{"compound": "Au(001) bonded to Sc2O3(110) (bixbyite type)", "method": "r2SCAN+rVV10 with HSE06 band edges", "electron injection barrier [eV]": 3.09}
{"compound": "P6422 TaSi2(10-10) on P-4m2 AlInP2(112) [zincblende (110)]", "method": "r2SCAN+rVV10 with HSE06 band edges", "remark": "this method failed a lab check: a barrier's change between two metals on one substrate", "electron injection barrier [eV]": 1.14, "hole injection barrier [eV]": 1.05}
{"compound": "Fm-3m ScS(100) deposited on C2/m Ga2O3(100)", "method": "r2SCAN+rVV10", "remark": "this method failed a lab check: work of separation", "work of separation W_sep [J/m2]": 0.65}
{"compound": "CdCl(OH) (2L)", "method": "r2SCAN+rVV10", "ks [GPa/nm]": 12.3, "vertical separation Δz from the lower layer's top atom to the upper layer's bottom atom [angstrom]": 1.956}
{"compound": "Pm-3m NdHg(110) deposited on F-43m ScAuSn(110)", "method": "r2SCAN+rVV10", "minimum interfacial distance [angstrom]": 2.85, "interface dipole barrier [eV]": -0.91}
{"compound": "P63/mmc Nd(0001) on Pm-3m NdZn(110)", "method": "r2SCAN+rVV10", "work of separation W_sep [J/m2]": 1.95, "minimum interfacial distance [angstrom]": 2.98, "ΔΦ (film relative to the substrate) [eV]": 0.05}
{"compound": "monolayer Bi2Te2Se stacked on monolayer SnSe2", "method": "r2SCAN+rVV10", "Eb [meV/Å^2]": 13.48, "separation between the two sheets [angstrom]": 3.543, "interfacial dipole step ΔV [eV]": -0.082}
{"compound": "F-43m AlP(100) deposited on Pnma BaCO3(101)", "method": "r2SCAN+rVV10", "work of separation W_sep [J/m2]": 1.09, "minimum interfacial distance [angstrom]": 1.83, "interface dipole barrier [eV]": 2.92}